DFT results

orthorhombic Bi2MoO6, holes / r²SCAN+SOC / 900 K Seebeck coefficient when doped to 1e+18 carriers per cubic centimeter 774 μV K⁻¹ / 900 K Seebeck coefficient when doped to 1e+19 carriers per cubic centimeter 576 μV K⁻¹ / 900 K Seebeck coefficient when doped to 1e+20 carriers per cubic centimeter 378 μV K⁻¹ / 900 K Seebeck coefficient when doped to 1e+21 carriers per cubic centimeter 187 μV K⁻¹
CdZnSeS (R3m, rhombohedral), n-type carriers / HSE06+SOC / 900 K Seebeck coefficient when doped to 1e+18 carriers per cubic centimeter -403 μV K⁻¹ / 900 K Seebeck coefficient when doped to 1e+19 carriers per cubic centimeter -214 μV K⁻¹ / 900 K Seebeck coefficient when doped to 1e+20 carriers per cubic centimeter -76 μV K⁻¹
Mg2TaN3 (Cmc21), electrons / HSE06+SOC / 900 K Seebeck coefficient when doped to 1e+18 carriers per cubic centimeter -698 μV K⁻¹ / 900 K Seebeck coefficient when doped to 1e+19 carriers per cubic centimeter -500 μV K⁻¹ / 900 K Seebeck coefficient when doped to 1e+20 carriers per cubic centimeter -306 μV K⁻¹ / 900 K Seebeck coefficient when doped to 1e+21 carriers per cubic centimeter -139 μV K⁻¹
CaZnAs (C2/m, monoclinic), n-type carriers / r²SCAN+SOC (remark: The undoped crystal's own electrons and holes change the coefficient by 10 μV/K or more up to 10¹⁸ per cm³ at 600 K and up to 10¹⁹ at 900 K, and the second set's often at heavier doping and lower temperature too. Those values hang on the gap, and on giving electrons and holes the same relaxation time. r2SCAN usually makes a gap too narrow. HSE06 gives these bands a gap of 0.77 eV) / 900 K Seebeck coefficient when doped to 1e+18 carriers per cubic centimeter -116 μV K⁻¹ / 900 K Seebeck coefficient when doped to 1e+19 carriers per cubic centimeter -409 μV K⁻¹ / 900 K Seebeck coefficient when doped to 1e+20 carriers per cubic centimeter -285 μV K⁻¹ / 900 K Seebeck coefficient when doped to 1e+21 carriers per cubic centimeter -158 μV K⁻¹